Calculated properties

Q: What does WC give for hcp Hf [P63/mmc]?
A: The product of resistivity and electron mean free path in the ab plane is 15.11 10⁻¹⁶ Ω m² and the ρλ figure of merit for c-axis transport is 11.43 10⁻¹⁶ Ω m².

Task: estimate the GGA-PBE result for hcp osmium (at 4 GPa).
Answer: product of resistivity and electron mean free path in the ab plane 6.437 10⁻¹⁶ Ω m² and ρλ figure of merit for c-axis transport 4.359 10⁻¹⁶ Ω m²

Task: estimate the GGA-PBEsol result for intermetallic Pt3Cu [P-6m2, hexagonal] (on the lattice of Co3Cu).
Answer: product of resistivity and electron mean free path in the ab plane 4.178 10⁻¹⁶ Ω m² and ρλ figure of merit for c-axis transport 5.920 10⁻¹⁶ Ω m²

Task: estimate the GGA-PBEsol result for beta1-NiZn [P4/mmm].
Answer: product of resistivity and electron mean free path in the ab plane 13.06 10⁻¹⁶ Ω m² and ρλ figure of merit for c-axis transport 6.368 10⁻¹⁶ Ω m²

Q: What does GGA-PBE give for intermetallic PtIrAl [P3m1, trigonal] (on the lattice of PtCuAl)?
A: The product of resistivity and electron mean free path in the ab plane is 7.568 10⁻¹⁶ Ω m² and the ρλ figure of merit for c-axis transport is 37.53 10⁻¹⁶ Ω m².

Q: What does GGA-PBEsol give for the niobium tantalum carbide NbTaC2 [R3m, rhombohedral]?
A: The product of resistivity and electron mean free path in the ab plane is 10.61 10⁻¹⁶ Ω m² and the ρλ figure of merit for c-axis transport is 10.62 10⁻¹⁶ Ω m².

Q: What does MS2 give for γ-MoC [P-6m2]?
A: The product of resistivity and electron mean free path in the ab plane is 16.51 10⁻¹⁶ Ω m² and the ρλ figure of merit for c-axis transport is 20.24 10⁻¹⁶ Ω m².

Q: What does GGA-PBEsol give for intermetallic RhCu2 [P-3m1, trigonal] (on the lattice of RhCo2)?
A: The product of resistivity and electron mean free path in the ab plane is 6.670 10⁻¹⁶ Ω m² and the ρλ figure of merit for c-axis transport is 7.614 10⁻¹⁶ Ω m².

Task: estimate the GGA-PBE result for intermetallic TaMo [P4/nmm, tetragonal].
Answer: product of resistivity and electron mean free path in the ab plane 7.025 10⁻¹⁶ Ω m² and ρλ figure of merit for c-axis transport 8.142 10⁻¹⁶ Ω m²

Q: What does GGA-PBE give for δ′-niobium nitride [P63/mmc, hexagonal] (at 10 GPa)?
A: The product of resistivity and electron mean free path in the ab plane is 24.60 10⁻¹⁶ Ω m² and the ρλ figure of merit for c-axis transport is 16.53 10⁻¹⁶ Ω m².

Task: estimate the GGA-PBE result for titanium (Ti) [P6/mmm, hexagonal].
Answer: product of resistivity and electron mean free path in the ab plane 15.74 10⁻¹⁶ Ω m² and ρλ figure of merit for c-axis transport 17.79 10⁻¹⁶ Ω m²

Task: estimate the GGA-PBE result for AuPd [P4/mmm] (on the lattice of AuCu).
Answer: product of resistivity and electron mean free path in the ab plane 7.674 10⁻¹⁶ Ω m², ρλ figure of merit for c-axis transport 9.828 10⁻¹⁶ Ω m², Poisson's ratio (Hill) 0.421, isotropic aggregate V_P 4.349 km s⁻¹, polycrystalline shear wave velocity 1.610 km s⁻¹ and θ_D^el 220.6 K

Task: estimate the GGA-PBEsol result for the tungsten titanium carbide WTiC [R3m, rhombohedral].
Answer: product of resistivity and electron mean free path in the ab plane 13.44 10⁻¹⁶ Ω m² and ρλ figure of merit for c-axis transport 12.68 10⁻¹⁶ Ω m²

Task: estimate the GGA-PBEsol result for hexagonal tungsten mononitride [P-6m2, hexagonal] (on the lattice of WC).
Answer: product of resistivity and electron mean free path in the ab plane 5.893 10⁻¹⁶ Ω m² and ρλ figure of merit for c-axis transport 4.845 10⁻¹⁶ Ω m²

Task: estimate the GGA-PBEsol result for intermetallic Cu2NiAg [R3m, rhombohedral].
Answer: product of resistivity and electron mean free path in the ab plane 7.102 10⁻¹⁶ Ω m² and ρλ figure of merit for c-axis transport 11.00 10⁻¹⁶ Ω m²

Q: What does GGA-PBEsol give for intermetallic TiMoCu2 [P4mm, tetragonal]?
A: The product of resistivity and electron mean free path in the ab plane is 9.523 10⁻¹⁶ Ω m² and the ρλ figure of merit for c-axis transport is 17.35 10⁻¹⁶ Ω m².

Q: What does GGA-PBEsol give for tetragonal TaNi3?
A: The product of resistivity and electron mean free path in the ab plane is 12.10 10⁻¹⁶ Ω m² and the ρλ figure of merit for c-axis transport is 16.22 10⁻¹⁶ Ω m².

Task: estimate the GGA-PBE result for IrRhAl2 [P4/mmm].
Answer: product of resistivity and electron mean free path in the ab plane 16.50 10⁻¹⁶ Ω m² and ρλ figure of merit for c-axis transport 20.71 10⁻¹⁶ Ω m²

Task: estimate the GGA-PBEsol result for BiCuCoSn [P3m1] (on the lattice of AuCuCoSn).
Answer: product of resistivity and electron mean free path in the ab plane 8.412 10⁻¹⁶ Ω m² and ρλ figure of merit for c-axis transport 21.34 10⁻¹⁶ Ω m²

Q: What does GGA-PBEsol give for HfZrCN [R3m]?
A: The product of resistivity and electron mean free path in the ab plane is 10.43 10⁻¹⁶ Ω m² and the ρλ figure of merit for c-axis transport is 10.42 10⁻¹⁶ Ω m².

Q: What does PBE+D3(BJ) give for 1T-TaS2 [P-3m1]?
A: The product of resistivity and electron mean free path in the ab plane is 9.657 10⁻¹⁶ Ω m² and the ρλ figure of merit for c-axis transport is 33.93 10⁻¹⁶ Ω m².

Q: What does GGA-PBEsol give for intermetallic Mo2RuCu [P4mm, tetragonal] (on the lattice of Ti2RuCu)?
A: The product of resistivity and electron mean free path in the ab plane is 9.561 10⁻¹⁶ Ω m² and the ρλ figure of merit for c-axis transport is 10.33 10⁻¹⁶ Ω m².

Task: estimate the GGA-PBEsol result for intermetallic AuCuCoSn [P3m1, trigonal].
Answer: product of resistivity and electron mean free path in the ab plane 11.92 10⁻¹⁶ Ω m² and ρλ figure of merit for c-axis transport 15.77 10⁻¹⁶ Ω m²

Task: estimate the GGA-PBE result for the zirconium vanadium nitride ZrVN2 [P3m1, trigonal] (on the lattice of NbVN2).
Answer: product of resistivity and electron mean free path in the ab plane 15.82 10⁻¹⁶ Ω m² and ρλ figure of merit for c-axis transport 7.016 10⁻¹⁶ Ω m²

Task: estimate the GGA-PBE result for intermetallic TiTaMo2 [P4/mmm, tetragonal] (on the lattice of TiTaRu2).
Answer: product of resistivity and electron mean free path in the ab plane 4.865 10⁻¹⁶ Ω m² and ρλ figure of merit for c-axis transport 5.227 10⁻¹⁶ Ω m²

Task: estimate the GGA-PBEsol result for LuAg2 [I4/mmm] (on the lattice of ScAg2).
Answer: product of resistivity and electron mean free path in the ab plane 14.11 10⁻¹⁶ Ω m² and ρλ figure of merit for c-axis transport 17.36 10⁻¹⁶ Ω m²

Task: estimate the GGA-PBEsol result for intermetallic RuRh [R-3m, rhombohedral].
Answer: product of resistivity and electron mean free path in the ab plane 3.649 10⁻¹⁶ Ω m² and ρλ figure of merit for c-axis transport 5.945 10⁻¹⁶ Ω m²

Task: estimate the GGA-PBE result for D022 NbNi3.
Answer: product of resistivity and electron mean free path in the ab plane 11.79 10⁻¹⁶ Ω m² and ρλ figure of merit for c-axis transport 19.90 10⁻¹⁶ Ω m²

Task: estimate the GGA-PBE result for silver oxide (Ag2O) [P-3m1, trigonal] (on the lattice of Ti2O).
Answer: product of resistivity and electron mean free path in the ab plane 9.285 10⁻¹⁶ Ω m² and ρλ figure of merit for c-axis transport 9.020 10⁻¹⁶ Ω m²

Task: estimate the GGA-PBEsol result for lutetium (Lu) [P63/mmc, hexagonal].
Answer: product of resistivity and electron mean free path in the ab plane 13.49 10⁻¹⁶ Ω m² and ρλ figure of merit for c-axis transport 5.801 10⁻¹⁶ Ω m²

Task: estimate the GGA-PBE result for palladium silicide (Pd2Si) [I4/mmm, tetragonal].
Answer: product of resistivity and electron mean free path in the ab plane 13.49 10⁻¹⁶ Ω m² and ρλ figure of merit for c-axis transport 6.849 10⁻¹⁶ Ω m²

Q: What does GGA-PBE give for the indium gold antimonide InAu2Sb [P-6m2, hexagonal] (on the lattice of InCu2Sb)?
A: The product of resistivity and electron mean free path in the ab plane is 12.27 10⁻¹⁶ Ω m² and the ρλ figure of merit for c-axis transport is 16.32 10⁻¹⁶ Ω m².